{"compound": "Cd knocked out of GaAs at −2% strain", "method": "PBEsol with the dimer method", "activation barrier for pair recombination [eV]": 0.362}
{"compound": "Ti8Sr9GeO27", "space_group": "R-3, #148", "method": "DFT (r2SCAN)", "atomic volume [Å^3/atom]": 11.8}
{"compound": "Ni8Mg2NpY", "space_group": "R3m, #160", "method": "DFT (PBEsol)", "energy to promote an f electron to empty band states (Hubbard-I limit) [eV]": 4.2}
{"compound": "MgBa3S3Cl2", "space_group": "P6_3/mcm, #193", "method": "r2SCAN+rVV10", "atomic volume [Å^3/atom]": 27.0}
{"compound": "PbAu2Ca2", "space_group": "P4/mbm, #127", "system": "(110) slab", "method": "DFT (PBE)", "surface energy σ [J/m^2]": 0.71}
{"compound": "MgBa3Te2S3", "space_group": "P6_3/mcm, #193", "system": "(11-20) slab", "method": "r2SCAN+rVV10", "work function φ [eV]": 2.67}
{"compound": "AlBe2CsS4", "space_group": "Ima2, #46", "method": "r2SCAN+rVV10", "E_form [eV atom⁻¹]": -1.32}
{"compound": "W", "space_group": "Im-3m", "system": "(211) surface", "method": "DFT (PBE)", "surface energy σ [J/m^2]": 3.43, "experiment": "W (bcc, Im-3m): mean surface energy = 2.8 J/m²"}
{"compound": "AlScO3", "space_group": "R3m, #160", "method": "r2SCAN+rVV10", "density [g cm⁻³]": 3.86, "cohesive energy [eV atom⁻¹]": 6.89, "experiment": "AlScO3 (perovskite, Pnma): density = 4.28 g/cm³"}
{"compound": "ScTe5", "space_group": "Cmcm", "method": "r2SCAN+rVV10", "E_form [eV atom⁻¹]": -0.54}
{"compound": "FeBaO4", "space_group": "I4_1/amd, #141", "method": "r2SCAN+U", "magnetic moment [μB/atom]": 0.00}
{"compound": "Co7Al8", "space_group": "P4/m", "method": "DFT (r2SCAN)", "atomic volume [Å^3/atom]": 11.6}
{"compound": "KNa3Th2P4", "space_group": "P-3m1", "method": "r2SCAN+rVV10", "E_form [eV atom⁻¹]": -0.90}
{"compound": "ZrVGe", "space_group": "P4/nmm", "system": "(001) surface", "method": "DFT (PBE)", "work function φ [eV]": 2.92}
{"compound": "alpha-SrCN2", "method": "r2SCAN+rVV10", "magnetic moment [μB/atom]": 0.00}
{"compound": "surface of Cl–Si(O)–CH2–Si–Br dimers subjected to a strain of +1%", "method": "VASP (PBE, half hole)", "ΔE_B(Si 2p) of the right atom [eV]": 0.83}